intermetallic Pd2Al3 (space group P-3m1), (01-12) cleavage, D513 structure, cut between atomic planes 1.93 Å apart, with Pd and Al outermost on both sides | r²SCAN (remark: not checked against measurements; the indices depend on the axes' setting, which may be turned 180° about c from the usual one) | relaxed work of separation (both faces together, in the 1×1 cell): 3.29 J/m² | rigid work of separation (both faces together, unrelaxed): 3.41 J/m² | peak traction (in rigid separation): 22.3 GPa | opening at the peak traction: 0.6 Å | rigid work of separation per broken bond: 0.50 eV
silicon carbide (space group P6_3mc), (11-20) cleavage, 4H polytype, cut between atomic planes 1.54 Å apart, with Si and C outermost on both sides | HSE06 on r2SCAN geometries (remark: not checked against measurements) | relaxed work of separation (both faces together, in the 1×1 cell): 6.13 J/m²
scandium (space group P6_3/mmc), (11-20) cleavage, cut between atomic planes 1.67 Å apart | r2SCAN+rVV10 on r2SCAN geometries (remark: not checked against measurements) | relaxed work of separation (both faces together, in the 1×1 cell): 2.95 J/m² | rigid work of separation (both faces together, unrelaxed): 3.04 J/m² | peak traction (in rigid separation, estimated at r2SCAN's peak opening): 12.6 GPa
Mg (space group P63/mmc), cleavage on the (10-11) plane, cut between atomic planes 2.02 Å apart | r²SCAN (remark: not checked against measurements) | relaxed work of separation (both faces together, in the 1×1 cell): 1.44 J/m² | rigid work of separation (both faces together, unrelaxed): 1.448 J/m² | peak traction (in rigid separation): 8.39 GPa | opening at the peak traction: 0.74 Å | rigid work of separation per broken bond: 0.24 eV
boron nitride (space group F-43m), (100) cleavage, cut between atomic planes 0.90 Å apart, with B outermost on one side and N on the other | r2SCAN+rVV10 on r2SCAN geometries (remark: not checked against measurements; may depend on the slab's thickness) | relaxed work of separation (both faces together, in the 1×1 cell): 18.78 J/m² | rigid work of separation (both faces together, unrelaxed): 19.49 J/m²
titanium diboride (space group P6/mmm), (0001) cleavage, AlB2-type structure, cut between atomic planes 1.61 Å apart, with Ti outermost on one side and B on the other | r²SCAN (remark: not checked against measurements; r2SCAN probably overstates the clean faces' magnetism) | relaxed work of separation (both faces together, in the 1×1 cell): 8.54 J/m² | rigid work of separation (both faces together, unrelaxed): 8.75 J/m² | peak traction (in rigid separation): 53.7 GPa | opening at the peak traction: 0.66 Å | rigid work of separation per broken bond: 0.72 eV
rhodium metal (space group Fm-3m), decohesion at a (111) layer of yttrium atoms substituting for rhodium, 4.0 Y per nm² or 1 per 4 primitive cells of the plane, neutral cell, cut between atomic planes 2.19 Å apart | PBEsol on rescaled r2SCAN geometries (remark: not checked against measurements; may be of another magnetic state) | relaxed work of separation (both faces together): 3.95 J/m²
lithium fluoride (space group Fm-3m), (210) cleavage, cut between atomic planes 0.89 Å apart, with Li and F outermost on both sides, reconstructed in a cell of 3.99 × 8.92 Å | r2SCAN+rVV10 on r2SCAN geometries (remark: not checked against measurements) | relaxed work of separation (both faces together, for the lowest structure found in r2SCAN): 1.525 J/m²
copper (space group Fm-3m), decohesion at a (100) layer of manganese atoms substituting for copper, 3.92 Mn per nm² or 1 per 4 primitive cells of the plane, neutral cell, cut between atomic planes 1.79 Å apart | PBEsol on rescaled r2SCAN geometries (remark: not checked against measurements) | relaxed work of separation (both faces together): 3.70 J/m²
ruthenium (space group P6_3/mmc), decohesion at a (0001) layer of yttrium atoms substituting for ruthenium, 3.95 Y per nm² or 1 per 4 primitive cells of the plane, neutral cell, cut between atomic planes 2.13 Å apart | PBEsol on rescaled r2SCAN geometries (remark: not checked against measurements) | relaxed work of separation (both faces together): 4.31 J/m²
tantalum trialuminide (space group I4/mmm), (101) cleavage, D022 structure, with a stepped cut in a cell of 5.04 × 7.40 Å at 73° | r2SCAN+rVV10 on r2SCAN geometries (remark: not checked against measurements; r2SCAN probably overstates the clean faces' magnetism) | relaxed work of separation (both faces together, for the lowest structure found in r2SCAN): 4.49 J/m²